GGA-PBEsol gives Ag9ZnIn2 (P4/mmm) a density of states within about 0.4 eV of the Fermi energy of 0.297 states/eV per atom.

PBEsol+SOC gives P at the Se position (PSe) in CuTeSe (#198) (25% P doping) a density of states within about 0.4 eV of the Fermi energy of 0.614 states/eV per atom.

GGA-PBEsol gives neutral C at an interstitial site (C<sub>i</sub>) in VCuGa<sub>2</sub> (#123) (32-atom supercell) a density of states within about 0.4 eV of the Fermi energy of 0.512 states/eV per atom.

r²SCAN gives YB<sub>6</sub> (#221) a density of states within about 0.4 eV of the Fermi energy of 0.118 states/eV per atom.

r2SCAN+SOC predicts that Ti5Ge2Bi (Fmmm) has a density of states within about 0.4 eV of the Fermi energy of 0.967 states/eV per atom.

BEEF-vdW gives Cu at the Ta position (CuTa) (12-fold site) in Ta<sub>3</sub>B<sub>2</sub> (#127) (8.33% Cu doping) a density of states within about 0.4 eV of the Fermi energy of 0.328 states/eV per atom.

HSE predicts that As substituting for Al in MnAl (Pm-3m) (1 in 16) has a density of states within about 0.4 eV of the Fermi energy of 0.354 states/eV per atom, a spin polarization near the Fermi level of -47.34 % and a largest on-site spin moment of 3.796 Bohr magnetons.

r2SCAN-L predicts that vanadium at the Ta position in TaW<sub>2</sub>Mo<sub>3</sub> (#123) (1 of 4 replaced) has a density of states within about 0.4 eV of the Fermi energy of 0.500 states/eV per atom.

mBEEF predicts that Sn at the Mg position (SnMg) in Mg<sub>3</sub>La<sub>4</sub> (#65) (1 of 12 replaced) has a density of states within about 0.4 eV of the Fermi energy of 1.308 states/eV per atom.

GGA-PBEsol gives Pt at the Ag position (PtAg) in Ag<sub>3</sub>AsO<sub>4</sub> (#218) (1 of 12 replaced) a density of states within about 0.4 eV of the Fermi energy of 0.057 states/eV per atom.

HSE gives Ta<sub>2</sub>NbAl<sub>9</sub> (#139) a density of states within about 0.4 eV of the Fermi energy of 0.122 states/eV per atom.

r2SCAN+SOC predicts that a neutral P vacancy (4-fold site) in Ca2ScPt7P3 (I-4m2) (26-atom cell) has a density of states within about 0.4 eV of the Fermi energy of 0.380 states/eV per atom.